When Bi4SO3Te2 (space group C222) is calculated with DFT-r2SCAN (remark: doubtful: the cell and its end members may not have kept one structure), the energy of mixing from Bi2O2Te and Bi2S2Te in the I4/mmm structure is 93.79 meV/atom. When Bi4S3OTe2 (space group C222) is calculated with SevenNet-l3i5 (machine-learned potential) (remark: doubtful: the cell and its end members may not have kept one structure), the energy of mixing from Bi2O2Te and Bi2S2Te in the I4/mmm structure is 41.89 meV/atom.